Calculated properties

At the HSE level, the Sb_S defect (next to 2 Te and 1 Zr) in a sheet of ZrTeS4 (1 in 48) (remark: doubtful: the cells may differ in a second way, such as a distortion that only some of them made, so their differences needn't come from the stated change) shows an electron affinity of 5.85 eV.
According to r²SCAN, the (110) face of K5HBr4 (I4/mmm, No. 139) (13.0 Å film) has an electron affinity of 0.91 eV.
According to HISS+SOC, the (100) face of AuKCl2 (C2/m, No. 12) (4.1 Å film) has an electron affinity of 1.67 eV.
According to BEEF-vdW, the (100) face of Cd5S2Se3 (Imm2, No. 44) (6.3 Å film) has an electron affinity of 4.40 eV.
According to GGA-PBEsol, the (110) face of In2GeS (I-42d, No. 122) (6.3 Å film) has an electron affinity of 4.31 eV.
At the SCAN+rVV10 level, the (11-20) surface of SrSbAsO6 (P312) (10.2 Å film) shows an electron affinity of 4.51 eV.
At the GGA-PBEsol level, the (100) face of NaO2Cl (C2/c, No. 15) (8.7 Å film) shows an electron affinity of 2.52 eV.
According to LDA, the (100) face of BiTl5Te4 (C2/m, No. 12) (9.6 Å film) has an electron affinity of 3.65 eV.
According to HSE, the (100) face of AgRaSF (P4/nmm, No. 129) (8.6 Å film) has an electron affinity of 2.17 eV.
At the GAM level, the (010) face of NbScO4 (C2/c, No. 15) (5.2 Å film) (remark: doubtful: the cells may differ in a second way, such as a distortion that only some of them made, so their differences needn't come from the stated change) shows an electron affinity of 2.88 eV.
According to HSE, the (010) face of AlGa3InP5 (Cm, No. 8) (3.9 Å film) has an electron affinity of 3.46 eV.
At the optB88-vdW level, the (010) face of SrS2 (C2/c, No. 15) (11.2 Å film) shows an electron affinity of 2.92 eV.